DFT results

formula	symmetry	theory	remark	heat of formation [eV atom⁻¹]
Zr5Se7O	No. 160	BLYP	doubtful: it includes the strain energy of another functional's geometry	-1.64
Au2In2SnBi	No. 160	PET-OMat-S (machine-learned potential)	-	-0.16